[r2SCAN+rVV10] Ag(111)/ScTaO4(010) interface (remark: this method failed a lab check: work of separation): work per unit area to separate the interface into two free surfaces = 0.707 J m⁻²
[r2SCAN+rVV10] Pm-3m CoAl(110) on Fm-3m BaO(100) (remark: this method failed a lab check: work of separation): work per unit area to separate the interface into two free surfaces = 0.586 J m⁻²